DFT results

RbEuF3 (rubidium europium fluoride) (#167) was studied in r2SCAN, where its Eu–F nearest-neighbor distance equals 2.40 Å and its Rb–F nearest-neighbor distance equals 2.79 Å.
intermetallic Zr4TaZn5 (#123) was studied in r2SCAN, where its Ta–Zn nearest-neighbor distance equals 2.75 Å and its Zr–Zn nearest-neighbor distance equals 2.87 Å.
Within r2SCAN+rVV10, CaCd(OH)2Cl2 (#156) is found to have an O–H nearest-neighbor distance of 0.97 Å, a Cd–O nearest-neighbor distance of 2.28 Å, a Ca–O nearest-neighbor distance of 2.29 Å and a H–Cl nearest-neighbor distance of 2.63 Å.
Within r2SCAN, intermetallic WCoNiRu (#47) is found to have a Co–Ni nearest-neighbor distance of 2.59 Å and a W–Ru nearest-neighbor distance of 2.59 Å.